crystal & space group & theory & result \\
\hline
TaCoAs & P$\bar{6}$2m, hexagonal & r2SCAN meta-GGA & plasma frequency 2.32 eV; root-mean-square Fermi velocity 2.05 ×10⁵ m/s; electrical resistivity times electron MFP 21.9 ×10⁻¹⁶ Ω m²; lowest plasma frequency ω$_{p}$ 2.11 eV; largest principal value of ω$_{p}$ 2.69 eV; best-axis ρλ 17.5 ×10⁻¹⁶ Ω m² \\
TlCuMnCl$_{5}$ & C2/c, monoclinic & r2SCAN+U+rVV10 shifted to the HSE06 gap & refractive index at 589 nm for light polarized at 50° to a 0.85; index of refraction at 589 nm for light polarized 30° from the c-axis 1.60; refractive index n along [010] at λ = 589 nm 1.90 \\
Fr2Li2P2Se6 & C2/m & r2SCAN+rVV10 & E above hull 12 meV atom⁻¹; ρ 4.52 g/cc; SOC-corrected formation energy -0.893 eV per atom \\
K$_{2}$SnCl$_{2}$F$_{4}$ & I4/mmm, tetragonal & r2SCAN meta-GGA & dE_g/dP 51.7 meV/GPa; computed derivative of the band gap with respect to ln V -0.97 eV; computed dE_g^dir/d ln V -1.22 eV; hydrostatic bulk modulus 18.7 GPa \\
Ba$_{3}$Ag$_{3}$In & Cmcm, orthorhombic & r2SCAN meta-GGA & Im ε$_{inter}$ at ħω = 0.5 eV 68; Im ε$_{inter}$ at ħω = 0.75 eV 48; Im ε$_{inter}$ at ħω = 1 eV 28; Im ε$_{inter}$ at ħω = 1.25 eV 24; Im ε$_{inter}$ at ħω = 1.5 eV 19; Im ε$_{inter}$ at ħω = 2 eV 13 \\
Cs$_{2}$Pa$_{3}$UO$_{12}$ & R$\bar{3}$m, rhombohedral & HSE06 hybrid DFT & maximum absolute site-projected moment within O spheres 0.10 μ_B \\
CsPaH2Br8 & P-1 & HSE06 hybrid DFT & computed minimum direct band gap 3.46 eV; computed band gap with SOC 3.24 eV; computed minimum direct band gap with spin-orbit coupling 3.24 eV \\
Y6PS5 & C2/m & r2SCAN meta-GGA & Im ε$_{inter}$ at ħω = 0.5 eV 64; Im ε$_{inter}$ at ħω = 0.75 eV 12; Im ε$_{inter}$ at ħω = 1 eV 4.5; Im ε$_{inter}$ at ħω = 1.25 eV 2.4; Im ε$_{inter}$ at ħω = 1.5 eV 1.6; Im ε$_{inter}$ at ħω = 2 eV 1.1 \\